{"formula": "rhombohedral ZnMgSSe(11-20) slab", "sg": "#160", "case": "film thickness 6.0 Å", "xc": "HSE06@PBE", "IP [eV]": 6.59}
{"formula": "Pb₂CaTe₃", "case": "(010) slab, roughly 10 Å in thickness, outermost Ca sites occupied by Zn", "xc": "SCAN+rVV10", "IP [eV]": 4.72}
{"formula": "Cd2ZnSe3", "sg": "Cmc21", "case": "(110) surface, 12.3 Å film", "xc": "HSE06 hybrid DFT", "IP [eV]": 6.34}
{"formula": "Sb2STe2", "sg": "P2/m", "case": "sheet, 2 layers", "xc": "HSE06+D3", "IP [eV]": 5.26}
{"formula": "orthorhombic PbInClI₂", "sg": "#63", "case": "2D sheet, 1 layer thick", "xc": "HSE06 hybrid DFT", "IP [eV]": 5.94}
{"formula": "trigonal indium(I) sulfide(10-10) slab", "sg": "#157", "case": "film thickness 5.7 Å", "xc": "HSE06 hybrid DFT", "IP [eV]": 4.06}
{"formula": "BaSrCdAs2", "sg": "Cmc21", "case": "(100) surface, 4.5 Å film", "xc": "HSEsol", "IP [eV]": 2.92}
{"formula": "CrInS₃", "case": "2D sheet", "xc": "MS0", "IP [eV]": 6.58}
{"formula": "tetragonal CdK₂GeSe₄(001) slab", "sg": "#121", "case": "film thickness 16.9 Å", "xc": "GGA-PBEsol", "IP [eV]": 5.36}
{"formula": "orthorhombic MgBaSi(010) slab", "sg": "#62", "case": "film thickness 11.9 Å", "xc": "PBEsol+D3", "IP [eV]": 2.55}
{"formula": "LiLuSTe", "sg": "P3m1", "case": "(11-20) surface, 6.1 Å film", "xc": "r2SCAN+D3(BJ)+SOC", "IP [eV]": 5.12}
{"formula": "monoclinic MoCaBa₂O₆(010) slab", "sg": "#12", "case": "film thickness 11.7 Å", "xc": "HSE12s+SOC", "IP [eV]": 6.16}